Calculated properties

Calculations on rock salt GaN with Cr on 4.17% of the cation sites (stress-free, one quasi-random Ga46Cr2N48 cell) with r²SCAN+rVV10 yield a mean q$_B$(Ga) of 1.76 e, a mean q$_B$(Cr) of 1.63 e and a mean q$_B$(N) of -1.76 e.
Calculations on Mg/Sn co-substituted GaN in the layered hexagonal phase, kept flat, with cation-site fractions of 12.5% and 12.5%, respectively (fully relaxed Ga$_{36}$Mg$_6$Sn$_6$N$_{48}$ supercell, one special quasi-random structure) with r²SCAN+rVV10 yield a mean q$_B$(Ga) of 1.69 e, a mean q$_B$(Sn) of 2.14 e, a mean q$_B$(Mg) of 1.71 e and a mean q$_B$(N) of -1.75 e.
Calculations on Sr/Ge co-substituted GaN in the layered hexagonal phase, kept flat, with cation-site fractions of 12.5% and 12.5%, respectively (fully relaxed Ga$_{36}$Sr$_6$Ge$_6$N$_{48}$ supercell, one special quasi-random structure) with r²SCAN+rVV10 yield a mean q$_B$(Ga) of 1.65 e, a mean q$_B$(Ge) of 2.04 e, a mean q$_B$(Sr) of 1.44 e and a mean q$_B$(N) of -1.67 e.
Calculations on cubic zinc-blende GaN with 4.17% of the cations substituted by Sr and 4.17% by Hf (fully relaxed Ga$_{44}$Sr$_2$Hf$_2$N$_{48}$ supercell, one special quasi-random structure) with r²SCAN+rVV10 yield a mean q$_B$(Ga) of 1.64 e, a mean q$_B$(Hf) of 2.32 e, a mean q$_B$(Sr) of 1.41 e and a mean q$_B$(N) of -1.66 e.
With r²SCAN+rVV10, we obtain for wurtzite-type GaN with strontium substituted on 8.33% and hafnium on 8.33% of the cation sites (fully relaxed Ga$_{40}$Sr$_4$Hf$_4$N$_{48}$ supercell, one special quasi-random structure) a mean q$_B$(Ga) of 1.64 e, a mean q$_B$(Sr) of 1.45 e, a mean q$_B$(Hf) of 2.35 e and a mean q$_B$(N) of -1.68 e.
Calculations on Li/P co-substituted GaN in the layered hexagonal phase, kept flat, with cation-site fractions of 8.33% and 8.33%, respectively (fully relaxed Ga$_{40}$Li$_4$P$_4$N$_{48}$ supercell, one special quasi-random structure) with r²SCAN+rVV10 yield a mean q$_B$(Ga) of 1.70 e, a mean q$_B$(Li) of 0.87 e, a mean q$_B$(P) of 3.34 e and a mean q$_B$(N) of -1.76 e.